Calculated properties

The (110) surface plane of Pb4SnSe5 [C2/m, monoclinic] (8.1 Å film) was studied in N12, where its calculated direct gap Eg,dir equals 1.066 eV.
Within HISS, the (001) surface plane of KLiCu2Cl4 [I222, orthorhombic] (8.0 Å film) is found to have a calculated direct gap Eg,dir of 4.757 eV.
Within HISS+SOC, a sheet of Li2PdI6 [P-31m] (1 layer) is found to have a calculated direct gap Eg,dir of 1.385 eV.
LaO2 [Immm, orthorhombic] was studied in hybrid DFT (HSE06), where its calculated direct gap Eg,dir equals 4.498 eV.
InGa2As3 [C2221, orthorhombic] was studied in hybrid DFT (HSE06), where its calculated direct gap Eg,dir equals 0.858 eV.
The (110) surface plane of Ag2HgGeSe2Te2 [Fmm2, orthorhombic] (9.2 Å film) was studied in hybrid DFT (HSE06), where its calculated direct gap Eg,dir equals 1.680 eV.
CdHg2Se2Te [Cmc21] was studied in sX-LDA, where its calculated direct gap Eg,dir equals 0.299 eV and its hole eff. mass (directional harmonic avg.) equals 0.145 m_e.
The (11-20) surface plane of SnGe3S2Se2 [R3m, rhombohedral] (9.8 Å film) was studied in DFT-PBEsol (remark: doubtful), where its calculated direct gap Eg,dir equals 0.613 eV.
Within HISS, the (010) surface plane of ordered CdSe0.5Te0.5 [Cm, monoclinic] (8.9 Å film) is found to have a calculated direct gap Eg,dir of 2.553 eV.
Within HISS, a sheet of ZnTe [R-3m] (1 layer) is found to have a calculated direct gap Eg,dir of 2.210 eV and a hole eff. mass (directional harmonic avg.) of 0.243 m_e. Experiment gives bulk ZnTe (F-43m) a band gap of 2.2 eV (approximate).
Within DFT (r2SCAN), the (100) surface of AgCu2PSe4 [I-42m] (8.6 Å film) is found to have a calculated direct gap Eg,dir of 1.032 eV.
YSc2N3 [P4/nmm, tetragonal] was studied in r²SCAN+rVV10, where its calculated direct gap Eg,dir equals 0.359 eV.
AuCuGa2O4 [P-6m2, hexagonal] was studied in HISS+SOC, where its calculated direct gap Eg,dir equals 2.905 eV and its hole eff. mass (directional harmonic avg.) equals 0.381 m_e.
Within hybrid DFT (HSE06), the (11-20) surface plane of LaZrSbO6 [P312, trigonal] (8.1 Å film) is found to have a calculated direct gap Eg,dir of 4.287 eV.
Within HSE12, GaP [P42/mnm, tetragonal] is found to have a calculated direct gap Eg,dir of 2.372 eV. Experimentally, GaP (F-43m) has a smallest direct gap of 2.9 eV (0 K).
The (010) surface plane of Ca2GeS4 [Fddd, orthorhombic] (12.1 Å film) was studied in hybrid DFT (HSE06), where its calculated direct gap Eg,dir equals 3.286 eV.
The (11-20) surface plane of CsRbPtC2 [P3m1, trigonal] (8.2 Å film) was studied in DFT (LDA), where its calculated direct gap Eg,dir equals 0.749 eV.
The (010) surface of Ge3O4 [Pbam] (20.9 Å film) was studied in DFT-PBEsol, where its calculated direct gap Eg,dir equals 1.679 eV.
Cs2Cd2OSe2 [C2/m] was studied in r²SCAN+D4, where its calculated direct gap Eg,dir equals 2.044 eV.
ordered Ga0.6Al0.4As [I-4m2, tetragonal] was studied in DFT (LDA), where its calculated direct gap Eg,dir equals 0.909 eV. Measurements on Ga0.6Al0.4As (alloy, F-43m) find a band gap of 1.92 eV (film, 296 K, band-edge photoluminescence peak energy, composition by AES).
Within HSE06+D3(BJ), a free-standing 2D crystal of ZrSnSe4 [Pmn21, orthorhombic] (1 layer) (remark: doubtful) is found to have a calculated direct gap Eg,dir of 0.982 eV.
MgB2F8 [C2/m, monoclinic] was studied in PBEsol+D3(BJ), where its calculated direct gap Eg,dir equals 8.447 eV.
The (100) surface plane of CdHg2STe2 [Cmc21, orthorhombic] (13.3 Å film) was studied in hybrid DFT (HSE06), where its calculated direct gap Eg,dir equals 1.520 eV.
Within GW (G0W0@r²SCAN), the (010) surface plane of Cu2CdGeS3Te [Cm, monoclinic] (7.9 Å film) is found to have a calculated direct gap Eg,dir of 2.659 eV.